DFT-PBEsol run on Ga2AlSb3 (Cmc21) finished: min. optical phonon freq. at Γ (imag. as negative) = 39.11 1/cm, direction-averaged lattice contribution to the thermal conductivity at 300 K = 26.04 W/mK, lattice thermal conductivity (κ_xx + κ_yy + κ_zz)/3 at 300 K with one isotope per element = 26.57 W/mK